A neutral Sb-site vacancy in rhombohedral Sb2Se3 (35-atom cell) was studied in PBE+D3(BJ), where its mean outward shift of the defect site's first shell of neighbours equals -0.003 Å and its largest shift of a host atom equals 0.123 Å.

A neutral O-site vacancy in EuO (Fm-3m) (32-atom cell) was studied in DFT (PBEsol), where its mean outward shift of the defect site's first shell of neighbours equals 0.069 Å and its largest shift of a host atom equals 0.069 Å.